{"formula": "low-density amorphous InGaZnO4 (4.75 g/cm³)", "case": "Ga atom (neighbours O at 1.81, 1.81 and 1.85 Å; H at 1.65 Å; nearest metal In at 2.95 Å; 1.65 Å from the defect) at an O vacancy holding one H (charge -1; as H on metal; the missing O was bonded to 2 In and 1 Ga; nearest metals Ga at 1.9 Å, In at 2.0 Å, In at 3.1 Å, Zn at 3.1 Å and In at 3.8 Å)", "xc": "HSE06 on r2SCAN geometries", "remark": "such values missed their lab check; a learned potential made the glass; it may ionize in a larger cell; metals trap two of the electrons, and in HSE06 such forms are almost never as stable as charge +1", "quadrupole interaction constant C_Q of the ⁷¹Ga nucleus [MHz]": 13.8, "η_Q": 0.21}